1. Sr2Sc2O5 in P4/mmm, -2% uniaxial strain along [100]: HSE06 V/N 14.5 Å³ per atom
2. N3Cl in Cmc21, at 2 GPa: HSE06+D3 V/N 15.7 Å³ per atom
3. MgGa2SiAs4 in Aem2: HSE06 V/N 23.1 Å³ per atom
4. TaTiSi4 in P2/c, under biaxial strain of +0.75% in the (100) plane: PBEsol V/N 14.2 Å³ per atom
5. YCuO3 in R-3c: WC V/N 10.6 Å³ per atom
6. La2S2Te in I4/mmm: MACE-MPA-0 (machine-learned potential) V/N 31.0 Å³ per atom
7. AuIn3As2Se2 in P-4m2: PBEsol V/N 27.7 Å³ per atom
8. Ti3Nb3Ge4 in Amm2, under biaxial strain of +1% in the (001) plane: SevenNet-l3i5 (machine-learned potential) V/N 16.9 Å³ per atom